First-principles data

Formula	Case	Method	Remark	Shortest bond length between an In atom of the adsorbate and an O atom of the surface [Å]
InMe3 adsorbed on TiN(111), with a full layer of O in the places of the next N, and H on one O in three	undissociated, 1.08 molecules/nm²	rev-vdW-DF2	an idealized termination	2.40